First-principles data

LDA gives Cu2MgCl4 (I-42m) (remark: doubtful: it includes the strain energy of another functional's geometry) a ΔE_f of -1.12 eV per atom.

TM gives MoFe4Au (F-43m) (+2% biaxial strain in the (001) plane, other dimensions held) (remark: doubtful) a computed band gap of 0.00 eV.

RPA@r²SCAN predicts that rhombohedral InB3N4 (R3m) has a ΔE_f of -0.33 eV per atom.

rMS-RPBEl predicts that orthorhombic MnBAsO (Pmc21) has a magnetic moment of 0.00 μB/atom.